GaEt3 adsorbed on bare θ-TaN(0001), ending in Ta, molecular adsorption, coverage 1.12 nm⁻² / r2SCAN+rVV10 (remark: the surface is metastable, as it has a lower form; at best metastable, as a reacted form is lower in r2SCAN+rVV10) / min. d(Ga–Ta), adsorbate Ga to surface Ta 2.72 angstrom / min. d(C–Ta), adsorbate C to surface Ta 2.35 angstrom / min. d(H–Ta), adsorbate H to surface Ta 2.00 angstrom / largest change in Ga–C bond distance upon adsorption 0.240 angstrom / largest change in C–H bond distance upon adsorption 0.098 angstrom